## β-Ga₂O₃ (C2/m, No. 12), Ga-site Al paired with Ga-site Fe, charge 0, spin 5/2, on the Ga site with 6 O at a mean 2.00 Å and the Ga site with 6 O at a mean 2.00 Å, about C1 symmetry, nucleus: O with 2 Ga at 1.83 Å and 1 Fe at 1.96 Å, 1.96 Å from the atom with the most spin
r2SCAN on HSE06 geometries results
oxygen-17 quadrupole coupling constant (QCC): 5.55 MHz
atomic spin population (Voronoi partitioning): 0.127 electrons

## Co (Fm3̄m, No. 225), pair of nitrogen and oxygen interstitials, 108-site supercell, 4.30 Å apart, sharing no host neighbours, N beside 6 Co, O beside 6 Co
DFT (r2SCAN) results
remark: not checked against measurements; r2SCAN overstates cobalt's moment
Eb (positive if bound): 0.009 eV

## CoCp(CO)2 adsorbed on Si(111), with one CH3 on each top Si atom, coverage 0.87 per nm², intact
ωB97M-V//r2SCAN+rVV10 results
remark: not checked against measurements
adsorption energy, defined as E(adsorbate/surface) − E(surface) − E(free adsorbate): -0.47 eV

## thermal ALD of Ru on Ru(0001) from Ru(C6H6)(tmm), then O2, then CH3OH, doses: 10 Pa for 2 s then 100 Pa for 10 s then 100 Pa for 10 s, with 5 s purges, tmm: trimethylenemethane
a mean-field microkinetic model on rev-vdW-DF2 (worse than guessing on published processes) results
remark: this model missed its lab check; the model has no sink for the precursor's carbon, so any that stays limits growth; no growth of Ru; that may be false, as this functional puts deposition too far uphill; not yet steady
net Ru GPC at 100 °C: 0.14 atoms/nm²

## MoSi2 (I4/mmm), Cd migration by the vacancy mechanism, on Si's site, paired with a vacancy of Si
optB86b-vdW on r2SCAN geometries results
remark: not checked against measurements; activation energies built on it missed their lab check
migration barrier within the (001) plane: 0.72 eV
upper bound on the migration barrier for three-dimensional diffusion: 1.46 eV
energy of the highest solute–vacancy exchange transition state above the lowest-energy solute–vacancy pair: 0.36 eV

## zincblende ZnS (F4̄3m, No. 216), Zn-site B
hybrid DFT (HSE06) results
remark: this method missed its lab check
highest thermodynamically stable charge state: 1 e
lowest thermodynamically stable charge state: -1 e

## wurtzite GaN (P6₃mc, No. 186), Ga-site Fe paired with Ga-site Mg, charge 0, spin 2, about Cs symmetry, nucleus: Ga with 4 N at 1.91 to 1.98 Å, 3.21 Å from the atom with the most spin, mean of 2 alike
PBEsol on HSE06 geometries results
atomic spin population (Voronoi partitioning): 0.011 electrons

## bixbyite In₂O₃, O-site N, net spin 0 μB at charge +5 and 1 μB at charge +4
HISS results
remark: it has rearranged away from the named sites; an unsure charge correction; the same atoms are lower as another defect; the host also self-traps holes; such values missed their lab check
vertical valence-band-to-defect transition energy, initial charge +5: 2.13 eV

## iridium silicide (IrSi) (Pnma, No. 62), suspended (001)-oriented film, 1.88 nm in thickness,, 24 atomic layers, both faces Si-terminated and cut 0.89 Å above the next Ir layer
DFT (r2SCAN) results
remark: not checked against measurements
energy ΔE above the bulk crystalline phase (T = 0 K): 0.224 eV per atom
(E − E_bulk)/A at 0 K (A the nominal surface area): 2.38 J m-2

## aqueous reaction of the OH⁻ ion with GeF₃-NH₂ (a model cluster for the oxidised surface of germanium nitride) that breaks the Ge–N bond, 3 further explicit waters, etchant at 1 mol/L, associative path
r2SCAN-D4/SMD//B3LYP-D4 results
remark: this method missed its lab check
activation free energy at 25 °C (largest rise from the reactants or any earlier minimum): 48.9 kJ mol⁻¹
log10 of the Eyring rate constant per bond (s⁻¹) at 25 °C and 1 M etchant: 4.2

## a-Al₂O₃/β-Ga₂O₃(2̄01), O atom (bonded to 3 Al at 1.76 to 1.83 Å; 2.9 Å from the defect's centre; 3.3 Å into the amorphous Al2O3 from the interface) at an O vacancy with added H (charge +3; 1.6 Å into the amorphous Al2O3 from the interface) in a stack
HSE06 ΔSCF results
remark: atoms' shifts narrowly missed their lab check; one small model of the interface; the glass has partly ordered; includes a wider rearrangement of the stack; atoms move off their sites; the passivant doesn't stay bonded at the defect; includes this model's interface dipole
ΔEB(O 1s) relative to the mean line in defect-free β-Ga₂O₃: 1.12 eV

## tungsten carbide (WC) (P6̄m2, No. 187), P at a vacancy trap on the W sublattice
RPBE on rescaled r2SCAN geometries results
remark: not checked against measurements; the small cell strains the interstitial, raising its energy
log₁₀(N_vac/N_host) for a trapped P fraction of 0.5 at T = 100 °C: -87.1
log₁₀(N_vac/N_host) for a trapped P fraction of 0.5 at T = 400 °C: -48.6
log₁₀(N_vac/N_host) for a trapped P fraction of 0.5 at T = 800 °C: -30.7